Simulation summary

When breakdown of Mo(CH2CHCH2)(CO) already adsorbed on molybdenum (110) into Mo(CO)* and CH2CHCH2* is calculated with harmonic transition-state theory on rev-vdW-DF2 (remark: this method missed its lab check on barriers), the log10 of the rate constant of the forward reaction in s⁻¹ at 200 °C is 6.5, the log10 of the rate constant of the forward reaction in s⁻¹ at 300 °C is 7.6, the log10 of the rate constant of the forward reaction in s⁻¹ at 400 °C is 8.4 and the log₁₀(k_−1/s⁻¹), reverse step, per site with θ = 1 for each reacting adsorbate, T = 300 °C is 9.6.
When NH3* → NH2* + H* on acac-precovered Ru(0001) (1.9 acac/nm²) (1.59 nm² cell, acac: acetylacetonate) is calculated with harmonic transition-state theory on RPBE//rev-vdW-DF2 (remark: the barrier may be too high, as the path starts above the reactants' lowest state), the log10 of the rate constant of the forward reaction in s⁻¹ at 200 °C is -2.5, the log10 of the rate constant of the forward reaction in s⁻¹ at 300 °C is 0.4, the log10 of the rate constant of the forward reaction in s⁻¹ at 400 °C is 2.5 and the log₁₀(k_−1/s⁻¹), reverse step, per site with θ = 1 for each reacting adsorbate, T = 300 °C is 3.6.
When Rh(C2H4)(CO)2(ads) → Rh(CO)2(ads) + C2H4(ads) on mixed-terminated (Al/Rh) RhAl(110) is calculated with harmonic transition-state theory on r²SCAN+rVV10//rev-vdW-DF2 (remark: the same calculation in rev-vdW-DF2 missed its lab check on barriers), the log10 of the rate constant of the forward reaction in s⁻¹ at 200 °C is 7.3, the log10 of the rate constant of the forward reaction in s⁻¹ at 300 °C is 8.5, the log10 of the rate constant of the forward reaction in s⁻¹ at 400 °C is 9.4 and the log₁₀(k_−1/s⁻¹), reverse step, per site with θ = 1 for each reacting adsorbate, T = 300 °C is 6.2.
We ran harmonic transition-state theory on r²SCAN+rVV10//rev-vdW-DF2 on B-B bond scission in adsorbed B2 to give 2 B* on Ir(211) (remark: the same calculation in rev-vdW-DF2 missed its lab check on barriers; the saddle has no imaginary mode on a rigid slab; the barrier may be too low, as DFT didn't follow the whole path) and found that its log10 of the rate constant of the forward reaction in s⁻¹ at 200 °C is 10.2, its log10 of the rate constant of the forward reaction in s⁻¹ at 300 °C is 10.7, its log10 of the rate constant of the forward reaction in s⁻¹ at 400 °C is 11.0 and its log₁₀(k_−1/s⁻¹), reverse step, per site with θ = 1 for each reacting adsorbate, T = 300 °C is -1.6.
We ran harmonic transition-state theory on RPBE//rev-vdW-DF2 on the reaction CH3C(CH2)OH* → CH3C(CH)OH* + H* on Ni/Si-terminated NiSi(111) and found that its log10 of the rate constant of the forward reaction in s⁻¹ at 200 °C is 4.9, its log10 of the rate constant of the forward reaction in s⁻¹ at 300 °C is 6.6, its log10 of the rate constant of the forward reaction in s⁻¹ at 400 °C is 7.9, its log₁₀(k_−1/s⁻¹), reverse step, per site with θ = 1 for each reacting adsorbate, T = 300 °C is 5.0 and its base-10 logarithm of the reactive sticking coefficient at 300 °C is -6.5.
When the elementary step Ta(CH3)3Cl2* → Ta(CH2)(CH3)2Cl2* + H* on the N-terminated (10-11) surface of ε-phase TaN is calculated with harmonic transition-state theory on rev-vdW-DF2 (remark: this method missed its lab check on barriers; it probably has a faster way to split), the log10 of the rate constant of the forward reaction in s⁻¹ at 200 °C is 9.7, the log10 of the rate constant of the forward reaction in s⁻¹ at 300 °C is 10.3, the log10 of the rate constant of the forward reaction in s⁻¹ at 400 °C is 10.7, the log₁₀(k_−1/s⁻¹), reverse step, per site with θ = 1 for each reacting adsorbate, T = 300 °C is -1.8 and the base-10 logarithm of the reactive sticking coefficient at 300 °C is 0.0.
We ran harmonic transition-state theory on optB88-vdW//rev-vdW-DF2 on RhCl2* → RhCl* + Cl* on Rh(111) precovered with 9.9 O/nm² (cell cross-section 1.01 nm^2) (remark: the same calculation in rev-vdW-DF2 missed its lab check on clean surfaces' barriers; the layer rearranges into a higher form than its reference, and a lower one may exist; the barrier may be too high, as the path starts above the reactants' lowest state; the search may have missed a lower arrangement of the layer; no saddle, and the path may rise further) and found that its log10 of the rate constant of the forward reaction in s⁻¹ at 200 °C is 7.5, its log10 of the rate constant of the forward reaction in s⁻¹ at 300 °C is 8.5, its log10 of the rate constant of the forward reaction in s⁻¹ at 400 °C is 9.3 and its log₁₀(k_−1/s⁻¹), reverse step, per site with θ = 1 for each reacting adsorbate, T = 300 °C is 12.5.
We ran harmonic transition-state theory on optB88-vdW//rev-vdW-DF2 on the surface reaction Mo(NH3)(PF3)2(ads) → Mo(NH2)(PF3)2(ads) + H(ads) on the Mo/N-terminated (001) plane of β-Mo2N (remark: the same calculation in rev-vdW-DF2 missed its lab check on barriers) and found that its log10 of the rate constant of the forward reaction in s⁻¹ at 200 °C is 4.4, its log10 of the rate constant of the forward reaction in s⁻¹ at 300 °C is 5.9, its log10 of the rate constant of the forward reaction in s⁻¹ at 400 °C is 6.9 and its log₁₀(k_−1/s⁻¹), reverse step, per site with θ = 1 for each reacting adsorbate, T = 300 °C is 0.2.